At the r2SCAN+U level, F3Li6Mn2O5 (C2/m) (remark: not an altermagnet) shows a transport spin polarization for the optimal current direction of 0.00 %, a max. AM spin splitting of 0.00 eV and a mean altermagnetic spin-splitting energy ⟨ΔE⟩ of 0.000 eV. At the r2SCAN+U level, spinel Cu2GeO4 (I4_1/amd) (remark: not an altermagnet) shows a transport spin polarization for the optimal current direction of 0.00 %, a max. AM spin splitting of 0.00 eV and a mean altermagnetic spin-splitting energy ⟨ΔE⟩ of 0.000 eV. At the r2SCAN+U level, nickelous oxide (NiO) (P6_3/mmc) (remark: not an altermagnet) shows a transport spin polarization for the optimal current direction of 0.00 %, a max. AM spin splitting of 0.00 eV and a mean altermagnetic spin-splitting energy ⟨ΔE⟩ of 0.000 eV. According to r2SCAN+U+rVV10, molybdenum dibromide (MoBr2) (P2_1/c) (remark: not an altermagnet) has a transport spin polarization for the optimal current direction of 0.00 %, a max. AM spin splitting of 0.00 eV and a mean altermagnetic spin-splitting energy ⟨ΔE⟩ of 0.000 eV. At the r2SCAN level, FeGa3Sc (Pm-3m) (remark: not an altermagnet) shows a transport spin polarization for the optimal current direction of 0.00 %, a max. AM spin splitting of 0.00 eV and a mean altermagnetic spin-splitting energy ⟨ΔE⟩ of 0.000 eV. At the r2SCAN+U level, MnFeO(PO4) (C2/c) (remark: not an altermagnet) shows a transport spin polarization for the optimal current direction of 0.00 %, a max. AM spin splitting of 0.00 eV and a mean altermagnetic spin-splitting energy ⟨ΔE⟩ of 0.000 eV. At the r2SCAN+U level, CuHgO2 (P2_1/c) (remark: not an altermagnet) shows a transport spin polarization for the optimal current direction of 0.00 %, a max. AM spin splitting of 0.00 eV and a mean altermagnetic spin-splitting energy ⟨ΔE⟩ of 0.000 eV. At the r2SCAN+U level, Ni2V2O7 (P21/c) shows a transport spin polarization for the optimal current direction of 0.00 %, a max. AM spin splitting of 0.00 eV, a mean altermagnetic spin-splitting energy ⟨ΔE⟩ of 0.000 eV and an E(lowest non-altermagnetic order) − E(lowest altermagnetic order) of -0.8 meV per magnetic atom. At the r2SCAN level, CuFeO(AsO4) (Pnnm) (remark: not an altermagnet) shows a transport spin polarization for the optimal current direction of 0.00 %, a max. AM spin splitting of 0.00 eV and a mean altermagnetic spin-splitting energy ⟨ΔE⟩ of 0.000 eV. According to r2SCAN, MgMn2NSb (P4/mmm) (remark: not an altermagnet) has a transport spin polarization for the optimal current direction of 0.00 %, a max. AM spin splitting of 0.00 eV and a mean altermagnetic spin-splitting energy ⟨ΔE⟩ of 0.000 eV. At the r2SCAN level, BiO4Ru (P2_1/c) (remark: not an altermagnet) shows a transport spin polarization for the optimal current direction of 0.00 %, a max. AM spin splitting of 0.00 eV and a mean altermagnetic spin-splitting energy ⟨ΔE⟩ of 0.000 eV. According to r2SCAN, Gd2O5Zr (Cmcm) (remark: not an altermagnet) has a transport spin polarization for the optimal current direction of 0.00 %, a max. AM spin splitting of 0.00 eV and a mean altermagnetic spin-splitting energy ⟨ΔE⟩ of 0.000 eV. According to r2SCAN+U, copper monoxide (CuO) (R-3c) (remark: not an altermagnet) has a transport spin polarization for the optimal current direction of 0.00 %, a max. AM spin splitting of 0.00 eV and a mean altermagnetic spin-splitting energy ⟨ΔE⟩ of 0.000 eV. According to r2SCAN+U+rVV10, Cu2O4Si (P4_2/nnm) (remark: not an altermagnet) has a transport spin polarization for the optimal current direction of 0.00 %, a max. AM spin splitting of 0.00 eV and a mean altermagnetic spin-splitting energy ⟨ΔE⟩ of 0.000 eV. At the r2SCAN level, MoFe2Ga4 (I4/mmm) (remark: not an altermagnet) shows a transport spin polarization for the optimal current direction of 0.00 %, a max. AM spin splitting of 0.00 eV and a mean altermagnetic spin-splitting energy ⟨ΔE⟩ of 0.000 eV. At the r2SCAN+U level, FeScO3 (P63cm) (remark: not an altermagnet, but too close in energy to one to be ranked) shows a transport spin polarization for the optimal current direction of 0.00 %, a max. AM spin splitting of 0.00 eV and a mean altermagnetic spin-splitting energy ⟨ΔE⟩ of 0.000 eV. At the r2SCAN level, C2FeLa (Cc) shows a transport spin polarization for the optimal current direction of 29 %, a max. AM spin splitting of 0.77 eV, a mean altermagnetic spin-splitting energy ⟨ΔE⟩ of 0.176 eV and an E(lowest non-altermagnetic order) − E(lowest altermagnetic order) of 4.2 meV per magnetic atom. At the r2SCAN level, CoMnNb (Imma) shows a transport spin polarization for the optimal current direction of 11 %, a max. AM spin splitting of 0.69 eV, a mean altermagnetic spin-splitting energy ⟨ΔE⟩ of 0.151 eV and an E(lowest non-altermagnetic order) − E(lowest altermagnetic order) of 4.5 meV per magnetic atom. At the r2SCAN level, Co3Ni7 (C2/m) (remark: not an altermagnet) shows a transport spin polarization for the optimal current direction of 0.00 %, a max. AM spin splitting of 0.00 eV and a mean altermagnetic spin-splitting energy ⟨ΔE⟩ of 0.000 eV. At the r2SCAN+U+rVV10 level, CuAl2O4 (P42/mcm) (remark: not an altermagnet, but too close in energy to one to be ranked) shows a transport spin polarization for the optimal current direction of 0.00 %, a max. AM spin splitting of 0.00 eV and a mean altermagnetic spin-splitting energy ⟨ΔE⟩ of 0.000 eV. At the r2SCAN level, MnNiY2 (I4_1md) shows a transport spin polarization for the optimal current direction of 7 %, a max. AM spin splitting of 0.61 eV, a mean altermagnetic spin-splitting energy ⟨ΔE⟩ of 0.104 eV and an E(lowest non-altermagnetic order) − E(lowest altermagnetic order) of 29.7 meV per magnetic atom. According to r2SCAN+U, Ti4O5 (I4/m) (remark: not an altermagnet) has a transport spin polarization for the optimal current direction of 0.00 %, a max. AM spin splitting of 0.00 eV and a mean altermagnetic spin-splitting energy ⟨ΔE⟩ of 0.000 eV. At the r2SCAN+U level, AsO4V (Pnma) shows a transport spin polarization for the optimal current direction of 0.00 %, a max. AM spin splitting of 0.00 eV, a mean altermagnetic spin-splitting energy ⟨ΔE⟩ of 0.000 eV and an E(lowest non-altermagnetic order) − E(lowest altermagnetic order) of -0.9 meV per magnetic atom. According to r2SCAN+U, LiO4V2 (Imma) has a transport spin polarization for the optimal current direction of 0.00 %, a max. AM spin splitting of 0.00 eV and a mean altermagnetic spin-splitting energy ⟨ΔE⟩ of 0.000 eV.